DFT results

Crystal	Space group	Functional	V/N [Å³ per atom]
InGeTe2	P21/c, monoclinic	r2SCAN+rVV10	34
La4Al3	P6/mmm, hexagonal	DFT-PBEsol	26